Formula & Case & Method & Remark & Result \\
\hline
thermal ALD cycle MoBr4 / purge / O2 / purge for Mo on Mo(110) & doses: 10 Pa for 2 s then 100 Pa for 10 s, with 5 s purges & a mean-field microkinetic model on RPBE//rev-vdW-DF2 (worse than guessing on published processes) & this model missed its lab check; saturation is unsure, as dense layers rebuild the surface; no growth of Mo, with solid Mo4O11 favoured; that may be false, as this functional puts deposition too far uphill & net Mo gain per ALD cycle at a substrate temperature of 100 °C 0.00 atoms/nm²; net Mo gain per ALD cycle at a substrate temperature of 200 °C 0.00 atoms/nm² \\
thermal ALD of MoSi2 on the Si-terminated (112) face of MoSi2 in its tetragonal structure (MoF5 pulse then SiH3CH3 pulse) & doses: 10 Pa for 2 s then 100 Pa for 10 s, with 5 s purges & a mean-field microkinetic model on rev-vdW-DF2 (worse than guessing on published processes) & this model missed its lab check; growth from the precursor alone may be false; saturation is unsure, as dense layers rebuild the surface; by-products leave only because the model's crowding weakens their binding; unlimited, CVD-like growth from an endless supply of gas, off the film's composition, with solid C favoured & net Mo gain per ALD cycle at a substrate temperature of 300 °C 550 atoms/nm²; net Si gain per ALD cycle at a substrate temperature of 300 °C 15 atoms/nm² \\
thermal ALD of Mo3Si on Si-terminated Mo3Si(110) from MoCl4, then SiH3CH3 & doses: 10 Pa for 2 s then 100 Pa for 10 s, with 5 s purges & a mean-field microkinetic model on r²SCAN+rVV10//rev-vdW-DF2 (worse than guessing on published processes) & this model missed its lab check; saturation is unsure, as dense layers rebuild the surface; no growth of Mo3Si, with solid C favoured; that may be false, as this functional puts deposition too far uphill & net Mo gain per ALD cycle at a substrate temperature of 300 °C 0.00 atoms/nm²; net Si gain per ALD cycle at a substrate temperature of 300 °C 0.00 atoms/nm²; net Mo gain per ALD cycle at a substrate temperature of 400 °C 0.00 atoms/nm²; net Si gain per ALD cycle at a substrate temperature of 400 °C 0.00 atoms/nm² \\